Computed values

| Crystal | Case | Theory | Remark | Acid dissociation constant (pKa) at 25 °C |
|---|---|---|---|---|
| formation of [Hf(C4H3O6)(OH)2(H2O)]⁻ from [Hf(C4H3O6)(OH)(H2O)4] in aqueous solution with release of 2 H2O and one H⁺ | ligand, in any protonation state: L-tartrate | r²SCAN-D4/SMD//B3LYP-D4 with 12 explicit outer waters | the same calculation in ωB97M-V/SMD missed its lab check; the method's mean absolute error on like measurements is 2.6 log units | 2.1 |
| aqueous-phase conversion of [Zn(C6H5O2)(H2O)4]⁺ to [Zn(C6H4O2)(H2O)4] with release of H⁺ | ligand, in any protonation state: catecholate | r²SCAN-D4/SMD//B3LYP-D4 with 12 explicit outer waters | the same calculation in ωB97M-V/SMD missed its lab check; the method's mean absolute error on like measurements is 2.6 log units | 6.2 |